Computed values

Formula & Space group & Method & Remark & Result \\
\hline
V$_2$Mn$_3$Al & P4/mmm, tetragonal & r²SCAN & doubtful & N(E) within ~0.4 eV of E$_F$ 0.541 states/eV per atom; spin polarisation of the electronic states near the Fermi level -57.17 %; largest on-site spin moment 2.048 μ_B \\
SrRh$_2$Ga$_2$ & Cmme, orthorhombic & GGA-PBEsol & - & N(E) within ~0.4 eV of E$_F$ 0.409 states/eV per atom \\